Within r2SCAN meta-GGA, a defect pair of a substitutional Li impurity at the Ga site and a substitutional Si impurity at the Ga site (Li(Ga)–Si(Ga)) in beta-gallium(III) oxide [C2/m, No. 12] (charge +1, at a 4-fold site of Ga, C1 symmetry, local vibrational mode: the highest of 3, mainly a stretch of O-Si) (remark: its lab check passed, but had no case like this) is found to have an isotope shift of the harmonic wavenumber (³⁰Si in place of ²⁸Si at the defect's Si) of -11.9 cm-1 and an isotope shift of the harmonic wavenumber (¹⁸O in place of ¹⁶O at an O 1.60 Å from the defect's Si) of -32.4 cm-1. Within r2SCAN meta-GGA, a defect pair of a substitutional Sn impurity at the Ga site and a N interstitial (Sn(Ga)–Nᵢ) in gallium nitride (charge 0, C1 but nearly Cs symmetry, local vibrational mode: the highest of 4) is found to have an isotope shift of the harmonic wavenumber (¹⁵N in place of ¹⁴N at the defect's N) of -15.7 cm-1 and an isotope shift of the harmonic wavenumber (¹⁵N in place of ¹⁴N at an N 1.57 Å from the defect's N) of -14.3 cm-1. Within r2SCAN meta-GGA, a defect pair of a substitutional B impurity at the Ga site and a vacant Ga site (B(Ga)–Va(Ga)) in gallium arsenide (charge -1, Cs symmetry, local vibrational mode: the 3rd highest of 3) is found to have an isotope shift of the harmonic wavenumber (¹⁰B in place of ¹¹B at the defect's B) of 21.4 cm-1. A defect pair of a substitutional B impurity at the Al site and a substitutional Si impurity at the Al site (B(Al)–Si(Al)) in aluminum nitride (charge 0, C1 symmetry, local vibrational mode: the highest of 3, mainly a stretch of N-Si) was studied in r2SCAN meta-GGA, where its isotope shift of the harmonic wavenumber (³⁰Si in place of ²⁸Si at the defect's Si) equals -6.6 cm-1 and its isotope shift of the harmonic wavenumber (¹⁵N in place of ¹⁴N at an N 1.69 Å from the defect's Si) equals -21.5 cm-1. A defect pair of a substitutional Se impurity at the S site and H at an interstitial site (Se(S)–Hᵢ) in 2H-molybdenum disulphide (2H polytype, at the measured lattice, charge -1, Cs symmetry, local vibrational mode: the 2nd highest of 3, a bend or wag of H across its bond to S) was studied in r2SCAN meta-GGA, where its isotope shift of the harmonic wavenumber (D in place of the defect's H) equals -217.5 cm-1, its harmonic H/D wavenumber ratio (D in place of the defect's H) equals 1.394 and its isotope shift of the harmonic wavenumber (³⁴S in place of ³²S at an S 1.44 Å from the defect's H) equals -0.5 cm-1. A defect pair of a substitutional Mg impurity at the Ga site and a substitutional O impurity at the P site (Mg(Ga)–O(P)) in gallium phosphide (charge 0, C3v symmetry, local vibrational mode: the highest of 2, shared by the defect's Mg and O) was studied in r2SCAN meta-GGA (remark: the cell may be too small; may lie within the host's longitudinal optical band), where its isotope shift of the harmonic wavenumber (²⁶Mg in place of ²⁴Mg at the defect's Mg) equals -2.5 cm-1. Ga on In's site next to N on O's site in bixbyite In2O3 [Ia-3] (charge +2, C1 symmetry, local vibrational mode: the highest of 2, mainly a stretch of O-N) was studied in r2SCAN meta-GGA (remark: its lab check passed, but had no case like this), where its isotope shift of the harmonic wavenumber (¹⁵N in place of ¹⁴N at the defect's N) equals -18.1 cm-1 and its isotope shift of the harmonic wavenumber (¹⁸O in place of ¹⁶O at an O 1.37 Å from the defect's N) equals -28.4 cm-1. Within r2SCAN meta-GGA, a defect pair of H at an interstitial site and H at an interstitial site (Hᵢ–Hᵢ) in cubic yttria (charge 0, C1 symmetry, local vibrational mode: the 2nd highest of 6) (remark: the structure may be metastable in r2SCAN) is found to have an isotope shift of the harmonic wavenumber (D in place of H at both of the defect's H) of -351.9 cm-1 and a harmonic H/D wavenumber ratio (D in place of H at both of the defect's H) of 1.399. A defect pair of a substitutional C impurity at the Si site and a vacant Si site (C(Si)–Va(Si)) in zinc-blende Si₀.₅Ge₀.₅ (an ordered alloy, charge -1, Cs symmetry, local vibrational mode: the 3rd highest of 3) was studied in r2SCAN meta-GGA (remark: the ground state's spin is unsure; a nearby empty level may soften the modes too much; the cell may be too small), where its isotope shift of the harmonic wavenumber (¹³C in place of ¹²C at the defect's C) equals -18.0 cm-1. P on Si's site next to interstitial N in 4H-SiC [P63mc] (4H polytype, charge +1, C1 symmetry, local vibrational mode: the 4th highest of 4, in a phonon gap) was studied in r2SCAN meta-GGA (remark: its lab check passed, but had no case like this), where its isotope shift of the harmonic wavenumber (¹⁵N in place of ¹⁴N at the defect's N) equals -3.6 cm-1. Within r2SCAN meta-GGA, a defect pair of a substitutional Si impurity at the Hf site and a substitutional Si impurity at the Hf site (Si(Hf)–Si(Hf)) in monoclinic hafnia [P2₁/c, No. 14] (charge +1, C1 symmetry, local vibrational mode: the highest of 2, mainly a stretch of O-Si) (remark: its lab check passed, but had no case like this) is found to have an isotope shift of the harmonic wavenumber (³⁰Si in place of ²⁸Si at both of the defect's Si) of -5.2 cm-1 and an isotope shift of the harmonic wavenumber (¹⁸O in place of ¹⁶O at an O 1.64 Å from the defect's Si) of -39.2 cm-1. A defect pair of a substitutional Be impurity at the In site and a substitutional Si impurity at the In site (Be(In)–Si(In)) in indium phosphide (charge 0, Cs symmetry, local vibrational mode: the 6th highest of 12 found about its light atoms) was studied in r2SCAN meta-GGA (remark: further local modes may be missing; the cell may be too small), where its isotope shift of the harmonic wavenumber (³⁰Si in place of ²⁸Si at the defect's Si) equals -0.7 cm-1. Within r2SCAN meta-GGA, Mg on Hf's site next to Si on Hf's site in HfZrO4 [Pc] (polar orthorhombic phase, Hf and Zr in alternate (001) planes, charge -2, C1 symmetry, local vibrational mode: the 2nd highest of 3) (remark: its lab check passed, but had no case like this) is found to have an isotope shift of the harmonic wavenumber (³⁰Si in place of ²⁸Si at the defect's Si) of -10.3 cm-1 and an isotope shift of the harmonic wavenumber (¹⁸O in place of ¹⁶O at an O 1.64 Å from the defect's Si) of -16.2 cm-1.